[r²SCAN] Ir₃Co in P6̄m2, #187, (112̄0) surface, 6.7 Å film: electronic DOS in a window of about ±0.2 eV centered on the Fermi energy = 1.109 states/eV per atom, near-E_F spin polarization = -11.74 %, maximum local spin moment = 2.220 μ_B
[HSE06] ScRh₂Si in I4/mmm, #139, neutral antisite Rh on the Si sublattice (Rh_Si), 32-atom cell, from the pure elements (remark: doubtful: it includes the strain energy of another functional's geometry): energy of formation = 0.92 eV
[r²SCAN] ZnSnBi₂ in I4̄2d, #122, (110) surface, 9.1 Å film: surface energy γ = 0.41 J/m^2
[HSE03] pyrite-type lead(IV) oxide in Pa3̄, #205, Cu-on-Pb substitution (Cu_Pb), 1 in 8 (remark: doubtful: a hybrid seldom loses a moment, so this one has probably kept a false state from its start): calculated width of the largest electronic gap close to E_F = 0.274 eV [lab value: undoped PbO2 (β, P42/mnm): optical gap 1.7 eV]
[PBEsol] InGa₂AsSb₂ in Cm, #8, (010) surface, 6.5 Å film: electron affinity (EA) = 4.64 eV
[DD-r2SCANH] GdBi₂O₄Cl in P4/mmm, #123, Sn-on-Bi substitution (Sn_Bi), under -3% of biaxial strain in the (001) plane, 12.5% Sn: calculated E_LUMO − E_HOMO = 2.045 eV, net magnetic moment of the simulation cell (spin only) = 27 μ_B, maximum local spin moment = 6.900 μ_B
[HSE06+D3(BJ)] YHBr₂ in R3m, #160, neutral H monovacancy (V_H), 28-atom cell: calculated width of the largest electronic gap close to E_F = 2.597 eV, calculated E_LUMO − E_HOMO = 1.446 eV, net magnetic moment of the simulation cell (spin only) = 1 μ_B, maximum local spin moment = 0.077 μ_B
[PBEsol] Sr₂MgIr₄Sb₃ in P4̄m2, #115, Sn-on-Sb substitution (Sn_Sb) (5-fold site), 1 in 12: energy of substitution = 0.09 eV
[PET-OMAD-S (machine-learned potential)] BaMgAu₂Zn₂ in P3̄m1, #164, (101̄0) surface, 3.9 Å film: surface energy γ = 0.94 J/m^2
[HSE06] Chevrel-phase YMo₆S₈ in R3̄, #148, neutral Y self-interstitial (Yᵢ), 30-atom cell (remark: doubtful: the average over energy may be far from the value at the Fermi level itself, and can even change the other way): electronic DOS in a window of about ±0.4 eV centered on the Fermi energy = 0.139 states/eV per atom
[optB88-vdW] Ba3CaZn4Sn4 in C2/m (remark: doubtful: it includes the strain energy of another functional's geometry): ΔH_mix relative to BaZnSn (P63/mmc) and CaZnSn (P63/mmc) = 15.78 meV atom⁻¹
[PET-OMAD-S (machine-learned potential)] Rh₂PdSi₂ in P4/mbm, #127, neutral antisite Si on the Rh sublattice (Si_Rh), 30-atom cell, from the pure elements: energy of formation = 2.64 eV